{"formula": "monoclinic HfO2", "case": "N–N defect pair (N_i–N_i), charge -1, spin 1/2, about Ci symmetry, nucleus: O with 3 Hf at 2.03 to 2.22 Å and 1 N at 2.18 Å, 2.18 Å from the atom with the most spin, mean of 2 alike", "xc": "DD-PBE0 on HSE06 geometries", "a_iso(¹⁷O) [MHz]": 1.78, "A_dip(¹⁷O) (A∥ = A_iso + 2A_dip) [MHz]": 0.17, "¹⁷O quadrupolar coupling constant C_Q [MHz]": 1.87, "net spin within the atom's Voronoi cell [electrons]": -0.002}
{"formula": "low quartz (SiO2)", "case": "vacancy–H defect pair (V_O–H_i), charge 0, spin 1/2, about C1 symmetry, nucleus: O with 2 Si at 1.61 to 1.62 Å, 1.62 Å from the atom with the most spin", "xc": "HSE06", "remark": "this charge is never the stable one", "a_iso(¹⁷O) [MHz]": -64.8, "A_dip(¹⁷O) (A∥ = A_iso + 2A_dip) [MHz]": -12.9, "¹⁷O quadrupolar coupling constant C_Q [MHz]": -4.99, "η_Q": 0.35, "net spin within the atom's Voronoi cell [electrons]": 0.080, "integrated s spin density inside the atomic PAW sphere [electrons]": 0.007}
{"formula": "α-Al2O3", "case": "Mg at the Al position, charge +1, spin 1, about C1 symmetry, nucleus: O with 3 Al at 1.86 to 2.04 Å, 6.18 Å from the atom with the most spin", "xc": "DD-PBE0 on HSE06 geometries", "a_iso(¹⁷O) [MHz]": -25.8, "A_dip(¹⁷O) (A∥ = A_iso + 2A_dip) [MHz]": -56.4, "¹⁷O quadrupolar coupling constant C_Q [MHz]": -12.6, "net spin within the atom's Voronoi cell [electrons]": 0.715}